compound	symmetry	functional	remark	energy of formation [eV/atom]	observed
Sn2In4Au3	P-3m1	PET-OMat-S (machine-learned potential)	-	-0.22	-
GeSi3	R3m	r2SCAN	doubtful: it includes the strain energy of another functional's geometry	0.01	-
MoTaW2P4	P-6m2	PBE	-	-0.61	-
AlHfC2	R-3m	MS2	doubtful: it includes the strain energy of another functional's geometry	-0.12	-
VGaAg2Te4	I-4	BLYP	doubtful: it includes the strain energy of another functional's geometry	-0.10	-
PbTiLa	P63/mmc	rev-vdW-DF2	doubtful: it includes the strain energy of another functional's geometry	-0.16	-
Ni15Co2Sm5Ge8	Amm2	PBE	-	-0.50	-
VNbO4	Cmmm	PBEsol	not the ground state	-2.55	-
PbRe6GeC2	P4/mmm	PET-OMat-S (machine-learned potential)	-	0.65	-
alpha-NiS	-	PBEsol	-	-0.38	formation enthalpy -92.8 kJ/mol (NiAs type, 298 K)
Ge9Si2C5	Pm	PBEsol	-	0.61	-
Al2Ru4NbTi	R-3m	r2SCAN	doubtful: it includes the strain energy of another functional's geometry	-0.80	-